Computed values

Q: What does r²SCAN give for the (213) BaTe2 surface in I4/mcm, No. 140?
A: The surface energy is 0.45 J/m².

Task: estimate the r²SCAN result for the (101) CuGaGeS4 surface in I-4, No. 82.
Answer: surface energy 0.55 J/m²